Computed values

Zn₃CdS₂Se₂ [Cm, no. 8]; PBEsol; electron band mass 0.12 m₀
Sr₂YAgSe₄ [P2/m, no. 10]; r2SCAN+D3(BJ); electron band mass 0.46 m₀
CsBaBr₃ [I4/mcm, no. 140]; HSE06; electron band mass 0.39 m₀
Zn₅S₄Se [I4̄, no. 82]; LDA; electron band mass 0.15 m₀
NaCl-type CsF, ε_biax = +2.25% in the (001) plane; r2SCAN+SOC; electron band mass 0.42 m₀
Ca₂BeSbBi [Cmc2₁, no. 36]; r2SCAN; electron band mass 0.38 m₀
SrZnO₂ [P3₁21, no. 152]; vdW-DF3-opt2; electron band mass 0.36 m₀
RbCdSb [P6₃/mmc, no. 194]; PBEsol+D3(BJ) (remark: doubtful: it relaxed to a cell whose proportions differ from the given one's by over 8%); electron band mass 0.03 m₀
Rb₃KH₄ [Cmmm, no. 65]; r2SCAN (remark: doubtful); electron band mass 0.51 m₀
P2S3 [Pnma]; rVV10; electron band mass 0.35 m₀
CsAlSeS [Ama2, no. 40]; rev-vdW-DF2; electron band mass 0.33 m₀
Ba₃S₂Se [P3̄m1, no. 164]; MS-B86bl; electron band mass 0.46 m₀
GaAlTe₃ [Cmc2₁, no. 36]; LDA (remark: doubtful); electron band mass 0.22 m₀
Au₂WS₄ [I4̄2m, no. 121]; optB88-vdW; electron band mass 0.46 m₀
K2MgZnF6 [Fm-3m]; PBEsol; electron band mass 0.51 m₀
Mg₂SnSiP₄ [I4̄, no. 82]; GLLB-SC; electron band mass 0.54 m₀